Ba₄LaNb₃O₁₂ (space group Fmm2, no. 42) was studied in r²SCAN, where its logarithmic volume derivative of the magnetic moment equals 2.10 and its bulk modulus −V(∂P/∂V) equals 137 GPa.

MgTi₂Pt₄Zn (space group R-3m, no. 166) was studied in r²SCAN, where its absorption cross section per unit volume of a small sphere in water from 400 to 700 nm equals 17 μm²/μm³ and its absorption cross section per unit volume of a small sphere in water from 700 to 1350 nm equals 7.0 μm²/μm³.